[GGA-PBEsol] tetragonal TlLiZnS2 (space group I-4m2) (remark: without LO-TO splitting): top zone-centre optical mode = 434 1/cm
[r2SCANh] trigonal ordered Mg0.25Cd0.75S0.25Se0.75 (space group P3m1), -1.5% biaxial strain in the (0001) plane: calculated VBM–CBM gap = 2.04 eV
[r²SCAN] tetragonal CaZn (space group P4/mmm) (remark: doubtful): energy relative to the Cmcm phase = 23.06 meV per atom
[GGA-PBEsol] rhombohedral In4BSb5 (space group R-3m): density of states within about 0.2 eV of the Fermi energy = 0.544 states/eV per atom
[GFN1-xTB (tight binding)] Ga2Al4P5As (space group P3m1), -3% biaxial strain in the (0001) plane: cell volume per atom = 20.9 Å³ per atom
[TM] orthorhombic MgCd2Y3Au2Ag (space group Amm2), Amm2 order with 67% unlike pairs: density of states within about 0.4 eV of the Fermi energy = 0.673 states/eV per atom
[GGA-PBEsol] monoclinic ScRhCoSi2 (space group C2) (remark: doubtful: it relaxed to a cell whose proportions differ from the given one's by over 8%): density of states within about 0.4 eV of the Fermi energy = 0.517 states/eV per atom, relative energy E_rel (reference: I-4m2 ordering) = -8.418 meV per atom
[r²SCAN] tetragonal Pd12AuSn3 (space group P4/mmm), +2% uniaxial strain along [001]: density of states within about 0.4 eV of the Fermi energy = 0.697 states/eV per atom, strain energy = 1.620 meV per atom, tension-positive uniaxial stress = 1.673 GPa
[HSE] orthorhombic Ag12Ga3Au (space group Fmm2): cell volume per atom = 17.3 Å³ per atom
[r2SCANh] rhombohedral CsTmS2 (space group R-3m), +1% biaxial strain in the (0001) plane: calculated VBM–CBM gap = 0.00 eV
[OFR2] VWTi2C4 (space group R-3m): density of states within about 0.2 eV of the Fermi energy = 0.386 states/eV per atom
[SOGGA] hexagonal ZrCu2Sn (space group P6_3/mmc), -1.2% biaxial strain in the (0001) plane: density of states within about 0.2 eV of the Fermi energy = 0.237 states/eV per atom, strain energy = 4.395 meV per atom, average in-plane stress (σxx + σyy)/2 (tensile > 0) = -3.562 GPa
[GGA-PBEsol] monoclinic Y4SnSbS2 (space group P2/m), -2.4% biaxial strain in the (010) plane, other dimensions held: density of states within about 0.2 eV of the Fermi energy = 0.415 states/eV per atom, strain energy = 16.31 meV per atom, average in-plane stress (σxx + σyy)/2 (tensile > 0) = -4.742 GPa
[HSE] monoclinic K2Li2HfS4 (space group C2/m), +3.38% shear strain between [010] and [001]: calculated Eg (direct) = 2.464 eV, strain energy = 1.087 meV per atom, shearing stress (τ) = 0.477 GPa
[r²SCAN] tetragonal Ag2Cu2O3 (space group I4_1/amd): spin polarization near the Fermi level = 11.00 %
[PET-MAD-S 1.6 (machine-learned potential)] orthorhombic Pb5Sn2Se7 (space group Immm): E_f = -0.61 eV atom⁻¹